Crystal	System	Theory	Remark	Thermochemical threshold at 0 K [eV]
the gas-phase dissociative ionization e⁻ + Ir(O)H → IrO⁺ + H + 2 e⁻	-	PBE0-D3(BJ)//ωB97X-D3(BJ)	not checked against measurements	12.28
gas-phase dissociative ionization e⁻ + Ni(CO)3(CNMe) → Ni(CO)3⁺ + CNMe + 2 e⁻	CNMe: methyl isocyanide	B2GP-PLYP-D3(BJ)//ωB97X-D3(BJ)	not checked against measurements; the double hybrid and the other functionals disagree	11.43
gas-phase dissociative electron attachment e⁻ + SnMe3(NC4H8) → SnMe3 + NC4H8⁻	ligand: pyrrolidino	B2GP-PLYP-D3(BJ)//ωB97X-D3(BJ)	not checked against measurements	2.22
gas-phase dissociative ionization e⁻ + Ta(NtBu)(NH2)2 → Ta(NtBu)(NH2) + NH2⁺ + 2 e⁻	-	ωB97M-V//ωB97X-D3(BJ)	not checked against measurements	15.64